Formula; System; Theory; Remark; Result
diamond cubic Si; Al–Cu defect pair (Al(Si)–Cuᵢ), charge 0, C3v symmetry; RPBE at r2SCAN's lattice; -; shortest defect bond length d_Al-Si from a single-k-point calculation in the 64-site supercell 2.357 Å
gaseous [BMe2(SMe)]2; -; PBE0-D3(BJ); -; "dipole moment of the molecule, μ 2.89 D; highest occupied molecular orbital eigenvalue, ε_HOMO -7.09 eV; calculated HOMO–LUMO gap 6.66 eV; E_ZPE 622.5 kJ/mol; standard absolute molar entropy, 298 K 493 J/(mol K); strongest infrared absorption peak, harmonic wavenumber 1018 cm-1"
gas-phase reaction [In(NMe2)3]2 → 2 In(NMe2)3; -; a collision-limit estimate on ωB97M-V//PBE0-D3(BJ); not checked against measurements; "log10 of the upper-bound first-order rate constant (s⁻¹) in the high-pressure limit at 200 °C -1.9; log10 of the upper-bound first-order rate constant (s⁻¹) in the high-pressure limit at 300 °C 2.0; log10 of the upper-bound first-order rate constant (s⁻¹) in the high-pressure limit at 400 °C 4.6"
reduced-density amorphous InGaZnO₄ (ρ = 5.24 g cm⁻³); random atom, defect-free; LAK ΔSCF on r2SCAN geometries; "not checked against measurements; a learned potential made the glass"; "site-averaged Ga 2p CLS (16 sites, site BE minus mean Ga BE in the defect-free film) -0.04 eV; shift in Ga 2p core-electron binding energy (ΔCEBE) from the Ga average of the film without defects, minimum of 16 sites -0.53 eV; Ga 2p BE shift vs. the defect-free film's Ga mean (highest of 16 sites) 0.45 eV; site-to-site variation (1σ) in the Ga 2p core-level shift across 16 sites 0.25 eV; Ga 2p core-level shift (CLS) averaged over the 13 sites with 4 O as bonded neighbours and referenced to the mean Ga binding energy in the defect-free film -0.02 eV; Ga 2p core-level shift (CLS) averaged over the 3 sites with 5 O as bonded neighbours and referenced to the mean Ga binding energy in the defect-free film -0.14 eV"